Calculated properties

alpha-alumina, F$_{O}$-Zr$_{Al}$, charge +1, spin 1/2, about C1 symmetry, nucleus: Zr with 5 O at 1.99 to 2.16 Å and 1 F at 2.12 Å, part of the defect and with the most spin by HSE06 hybrid DFT → ∫(ρ↑ − ρ↓) dV over the atom's Voronoi cell 0.678 electrons, s-orbital spin population in the atom's PAW sphere 0.055 electrons, atomic p spin population ρ$_{p}$ (PAW sphere) -0.002 electrons, d contribution to the site's PAW-sphere spin magnetisation 0.539 electrons, atomic f spin population ρ$_{f}$ (PAW sphere) 0.001 electrons
amorphous ternary oxide containing gallium and zinc in a mole ratio of 5 to 1, Ga atom (with a share of the trapped electrons; neighbours O at 1.85, 1.90 and 1.95 Å; nearest metal Ga at 2.39 Å; 1.49 Å from the defect) at an O vacancy (charge 0; the missing O was bonded to 3 Ga; nearest metals Ga at 1.5 Å, Ga at 1.6 Å, Ga at 2.8 Å, Ga at 3.1 Å and Ga at 3.7 Å) by r2SCAN meta-GGA (remark: such values missed their lab check; a learned potential made the glass) → C_Q (e²qQ/h) of ⁷¹Ga -28.4 MHz, η$_{Q}$ 0.60
Fd-3m Ge_(1−x)Ti_x with x = 0.781% (3.4×10²⁰ substitutional Ti atoms per cm³), periodic dopants in charge state q = 0, undoped lattice parameters from r2SCAN, w/o SOC, CB edge taken as E$_{c}$(L) by LAK on r²SCAN geometries (remark: not checked against measurements) → electron–dopant scattering potential (rms matrix element × cell volume) for states 0.96 Å⁻¹ apart and 0.02 eV from the band edge 83 eV Å³
m-hafnium oxide, S$_{O}$-Sr$_{Hf}$, charge +1, spin 1/2, on the O site with 3 Hf at a mean 2.08 Å, about C1 symmetry, nucleus: O with 1 S at 1.66 Å, 2 Hf at 2.19 to 2.25 Å and 1 Sr at 2.46 Å, 1.66 Å from the atom with the most spin by HSE06 hybrid DFT (remark: this charge is never the stable one) → atomic p spin population ρ$_{p}$ (PAW sphere) 0.109 electrons
Ag-decorated Σ11 (113)[1$\bar{1}$0] STGB of FCC Rh, segregant areal density 1.19 nm^-2 by RPBE (remark: the same calculation in r2SCAN missed its lab check) → minimum segregation energy over all sites, relative to the most stable bulk Rh site (negative if bound) -0.34 eV
Mo$_{3}$Al (Pm$\bar{3}$n, No. 223), Cr$_{3}$Si-type, uniaxial tension along [110], other stress components relaxed by r2SCAN meta-GGA → ΔV/V$_{0}$ at 1% tensile strain 0.4 %, ΔV/V$_{0}$ at 2.5% tensile strain 1.1 %, ΔV/V$_{0}$ at 5% tensile strain 2.3 %, ΔV/V$_{0}$ at 7.5% tensile strain 3.5 %, ΔV/V$_{0}$ at 10% tensile strain 4.7 %, ΔV/V$_{0}$ at 12.5% tensile strain 5.8 %
(0001) face of beta-Si$_{3}$N$_{4}$ carrying 6.0 NH$_{2}$ sites and 6.0 NH sites per nm², band of the bend of CH bonded to two C and Hf (the 4th highest in wavenumber of 5 such; 5 modes per cell) at the reacting site after the step N-H* + Hf(MeCp)2Me(OMe) → N-Hf(MeCp)2(OMe)* + CH4, A$_{cell}$ = 1.5 nm² by DFT (PBEsol) (remark: not checked against measurements; the product may have lower forms; rough, from few k-points) → sum of the two in-plane components of the infrared intensity per cell 58 km/mol
initially bare Ta(110), after adsorbing 19.6 Cl per nm², 0.92 nm² cell by RPBE//r²SCAN+rVV10 (remark: a rebuilt layer, which a real surface needn't reach; r2SCAN+rVV10 missed its lab check on level shifts) → surface work function 4.78 eV, Φ(modified) − Φ(unmodified) 0.15 eV
diamond cubic silicon (Fd$\bar{3}$m, No. 227), Bi$_{Si}$-Si$_{i}$, lowest-energy configuration for each charge state by HSE06 hybrid DFT → (0/-1) charge transition level above the VBM at -1.5% hydrostatic volume change 0.861 eV, (0/-1) charge transition level above the VBM at +1.5% hydrostatic volume change 0.901 eV, thermodynamic transition level 0/-1 above the valence band edge for -2% biaxial strain on (001), in the most stable defect orientation 0.656 eV, thermodynamic transition level 0/-1 above the valence band edge for +2% biaxial strain on (001), in the most stable defect orientation 0.684 eV, (0/-1) charge transition level above the VBM at -1% strain under uniaxial stress along [110], most favorable defect orientation 0.775 eV, (0/-1) charge transition level above the VBM at +1% strain under uniaxial stress along [110], most favorable defect orientation 0.845 eV
alpha-quartz silica (P3$_{2}$21, No. 154), Au$_{Si}$ defect, lowest-energy configuration for each charge state by HSE06 hybrid DFT (remark: the supercell may bias an open shell's anisotropy; not checked against measurements) → P$_{min}$ (q = +1, E$_{F}$ at VBM), lowest principal value of the elastic dipole tensor P$_{ij}$ (P > 0 for expansion) -4.3 eV, elastic dipole P$_{mid}$ (intermediate eigenvalue, positive for outward expansion of the crystal), charge +1, E$_{F}$ = VBM 3.1 eV, maximum eigenvalue of the elastic dipole tensor P$_{ij}$ for q = +1 and E$_{F}$ = E$_{VBM}$ (positive = expansive) 12.2 eV
pristine (100) facet of MgO, one impact of a neutral 25 eV Ar atom, incident along the normal, on a line that passes 1.09 Å from O at the top and 1.11 Å from Mg at the top, slab at 0 K, at the moment of the greatest force on the projectile by r²SCAN molecular dynamics (remark: the total energy wasn't well conserved; one trajectory, not a mean) → projectile kinetic energy E$_{k}$ 9.36 eV
wurtzite gallium nitride (P6$_{3}$mc, No. 186), Li$_{Ga}$-S$_{N}$, charge +1, spin 1, about Cs symmetry, nucleus: Ga with 3 N at 1.91 to 1.93 Å and 1 S at 2.29 Å, 4.87 Å from the atom with the most spin by PBEsol on HSE06 geometries → ⁶⁹Ga quadrupole coupling constant 33.0 MHz, ∫(ρ↑ − ρ↓) dV over the atom's Voronoi cell 0.005 electrons
the aqueous half-reaction [Cu(C5H8NO2)(H2O)3]⁺ + e⁻ ⇌ [Cu(C5H8NO2)(H2O)] + 2 H2O, ligand, in any protonation state: L-prolinate by PBE0-D3(BJ)/SMD//B3LYP-D4 with 12 explicit outer waters (remark: the method's mean absolute error on like measurements is 0.19 V) → standard electrode potential relative to the standard hydrogen electrode (SHE) -0.12 V
amorphous HfO2 on amorphous In3GaZn2O8, Ga atom (bonded to 4 O at 1.85 to 1.89 Å and 1 F at 2.17 Å; bonded to the added F; 3.6 Å into the amorphous In3GaZn2O8 from the interface) at an O vacancy with added F (charge +1; 2.8 Å into the amorphous In3GaZn2O8 from the interface) in a stack by PBEsol ΔSCF on HSE06 geometries (remark: atoms' shifts narrowly missed their lab check; one small model of the interface) → E$_{B}$ − ⟨E$_{B}$⟩ for Ga 2p (average taken inside the amorphous In$_{3}$GaZn$_{2}$O$_{8}$ without the defect) 0.68 eV, Ga 2p binding energy shift due to initial-state effects, relative to the line averaged over the interior of the amorphous In$_{3}$GaZn$_{2}$O$_{8}$ before the defect is introduced 0.62 eV, final-state shift ΔE$_{FS}$(Ga 2p) vs. the mean line inside a-In$_{3}$GaZn$_{2}$O$_{8}$ without the defect 0.06 eV
reactant complex of the gas-phase abstraction Co(Me-amd)2 + H → Co(CH3NC(CH2)NCH3)(Me-amd) + H2, quintet; Me-amd: N,N'-dimethylacetamidinate by PBE0-D3(BJ)//ωB97X-D3(BJ) (remark: not checked against measurements) → enthalpy change from the free reactants at 298 K -2.4 kJ/mol
protolytic elimination of HF from W(OH)₃F₃ + H₂O to form W(OH)₄F₂ in the gas phase by CCSD(T)//ωB97X-D3(BJ) (remark: the same calculation in ωB97M-V missed its lab check on transition metals' reaction enthalpies) → 298 K reaction enthalpy 27.5 kJ/mol
loss of one H atom from adsorbed BH$_{3}$ to the Mo(110) surface, leaving BH$_{2}$* and H*, at an oxygen precoverage of 10.7 atoms per nm², lateral cell area: 1.12 nm² by r²SCAN+rVV10//rev-vdW-DF2 (remark: the same calculation in rev-vdW-DF2 missed its lab check on clean surfaces' barriers; the layer has a lower arrangement that the search missed; the layer rearranges into a higher form than its reference, and a lower one may exist; any barrier to entering the layer is left out) → E$_{a}$,app (from the gas-phase reactant) -2.26 eV
additional B atom in a-Ti$_{60}$Ni$_{40}$, averaged over cells, tunneling neglected by RPBE + harmonic transition-state theory on rescaled r²SCAN geometries and vibrations (remark: not checked against measurements; a site's energy may be too low, if the glass itself settled; a most stable site has a host atom moved to another place, and a lower one may have been missed; the chain of hops may not join up in DFT; a learned potential made the glass; may be off by several orders of magnitude) → log₁₀ D (D in m²/s) at 25 °C -33.4, log₁₀ D (D in m²/s) at 100 °C -28.0, log₁₀ D (D in m²/s) at 400 °C -18.4
Al(N(CH$_{3}$)$_{2}$)2(C5H5) adsorbed on Al-terminated Ni$_{2}$Al$_{3}$(10$\bar{1}$1) by rev-vdW-DF2 (remark: this method missed its lab check; an adsorbate's ring lies on the surface, and has nearly left its metal) → formation energy referenced to the free CpAl(N(CH$_{3}$)$_{2}$)2 molecule -3.37 eV, formation energy w.r.t. Al(s) + CH$_{4}$(g) + NH$_{3}$(g) + H$_{2}$(g) 5.86 eV
gaseous CoOF2, name: difluorooxocobalt by G0W0@ωB97X-D3(BJ)//ωB97X-D3(BJ) (remark: not checked against measurements) → binding energy of occupied level 19, counted from the highest, with levels of like energy grouped 30.0 eV, binding energy of occupied level 20, counted from the highest, with levels of like energy grouped 31.7 eV, binding energy of occupied level 21, counted from the highest, with levels of like energy grouped 36.3 eV
protonolysis reaction AlF$_{3}$(g) + HBr(g) → AlBrF$_{2}$(g) + HF(g) by CCSD(T)//ωB97X-D3(BJ) (remark: the same calculation in ωB97M-V missed its lab check on activation energies; the saddle lies below the separated products; its basis overbinds saddles with such heavy atoms, so the barrier is probably too low) → activation enthalpy at 298 K relative to the separated reactants on the singlet surface -14.0 kJ/mol
InGaAs$_{2}$, As recoil, CuAu-ordered zinc blende structure, bonded to 2 Ga and 2 In, 144-atom cell at 0 K, kicked along [1 -0.15 -0.7], 42° from pointing at a bonded neighbour, on a line that passes 1.1 Å from the As atom 4.2 Å ahead by r²SCAN molecular dynamics → maximum displacement of the primary knock-on atom after a recoil of 6.91 eV 2.32 Å, maximum displacement of the primary knock-on atom after a recoil of 8.29 eV 2.61 Å, maximum displacement of the primary knock-on atom after a recoil of 9.95 eV 2.94 Å, maximum displacement of the primary knock-on atom after a recoil of 11.9 eV 3.36 Å, maximum displacement of the primary knock-on atom after a recoil of 14.3 eV 4.08 Å, maximum displacement of the primary knock-on atom after a recoil of 15.7 eV 5.40 Å
single Ti adatom on Ru(0001) with both in-plane lattice constants reduced by 1.5% by transition-state theory on PBEsol with r²SCAN+rVV10's prefactor (remark: not checked against measurements) → hopping rate per path in the easiest direction at 25 °C 1.4e+06 s⁻¹, hopping rate per path in the easiest direction at 100 °C 2.8e+07 s⁻¹, hopping rate per path in the easiest direction at 250 °C 8e+08 s⁻¹, hopping rate per path in the easiest direction at 400 °C 5.2e+09 s⁻¹
tetragonal Hf$_{0.5}$Zr$_{0.5}$O$_{2}$:Sr,W (P42/nmc, 3.12% Sr and 3.12% W relative to all cations), zero pressure, one Hf$_{15}$Zr$_{15}$SrWO$_{64}$ SQS by DFT-LDA (remark: not checked against measurements) → pseudocubic short-axis length 5.031 Å, intermediate axis length of the pseudocubic unit cell 5.046 Å, longest cell edge in the pseudocubic setting 5.124 Å